Calculated properties

formula; space group; system; theory; result
GeSiO4; Cc; (100) in-plane biaxial strain of +2%; r2SCAN; maximum first-shell bond length around oxygen 1.741 Å
In6Ga2Se5S3; P3m1; -; PBE+D3(BJ); average electron effective mass 0.10 m_e